{"compound": "wolframite-type magnesium tungstate", "space_group": "P2/c", "experimental value": "static permittivity = 18 (298 K, eps22 component, 5-500 kHz)", "method": "DFT (r2SCAN)", "total (electronic + ionic) dielectric constant": 13.3}
{"compound": "Ca4TiN4", "space_group": "P-1", "method": "HSE06 with spin-orbit coupling", "calculated band-gap energy [eV]": 2.50}